Formula & Space group & Theory & PBEsol high-frequency dielectric constant \\
\hline
Cu₂Ti₂O₅ & C2/m, monoclinic & PBEsol, on the structure from HSE06 & 7.77 \\